Formula; System; Theory; Remark; Energy of the transition state relative to the neutral site alone and NH3 in the gas [eV]; Energy of the final state relative to the neutral site alone and NH3 in the gas [eV]
ordinary bond between two Si atoms near the boundary between SiO2 and Si0.75Ge0.25(001) epitaxially strained to Si; 1.6 Å into the Si0.75Ge0.25 from interface 1, total charge 0, reaction: Si-Si + NH3 → Si-NH2 + H-Si; r2SCAN+rVV10; "one path at one site in one model; not checked against measurements"; 2.46; 0.77